{"compound": "thallium bismuth oxide (TlBiO2)", "space_group": "Pmm2, No. 25", "method": "HSE06 hybrid DFT", "volume per atom [Å3/atom]": 22.3}
{"compound": "sodium neodymium oxide (NaNdO2)", "space_group": "I41/amd, No. 141", "method": "r2SCAN meta-GGA", "volume per atom [Å3/atom]": 15.4}
{"compound": "cesium arsenide (Cs2As3)", "space_group": "Fmmm, No. 69", "method": "r2SCAN+rVV10", "volume per atom [Å3/atom]": 38.9}
{"compound": "La2RbSbO2", "space_group": "P-3m1, No. 164", "method": "HSE06 hybrid DFT", "volume per atom [Å3/atom]": 24.4}